Calculated properties

IrPtAl2 [Pmmm] by MACE-MPA-0 (machine-learned potential) -> shear modulus (Hill average) 75.34 GPa, Young's modulus (Hill average) 204.7 GPa, Poisson's ratio (Hill average) 0.359, longitudinal speed of sound in a polycrystal 5.152 km/s, transverse speed of sound in a polycrystal 2.418 km/s, elastic Debye temperature 334.5 K
potassium monoxide [Pnma, no. 62] by PET-MAD-S 1.6 (machine-learned potential) (remark: without LO-TO splitting) -> highest zone-center phonon 324 cm-1
Cu3Se2 [R32, no. 155], in the unit cell of Pd3Se2 by HSE03 -> density of states within about 0.2 eV of the Fermi level 0.854 states/eV per atom
InGeO3 [P-31m] by rVV10 -> electron effective mass 0.21 m_e
Sn2Si3 [Imm2] by SOGGA11 -> volume 25.4 Å³/atom
La4Ga2Si3Ge3 [C2, no. 5] by HSE06 -> volume 22.8 Å³/atom
calcium diiodide [R-3m, no. 166] by PET-MAD-S 1.6+D3(BJ) (machine-learned potential) -> volume 40.1 Å³/atom
Ta2V4C3 [P3m1] by SevenNet-0 (machine-learned potential) -> volume 12.3 Å³/atom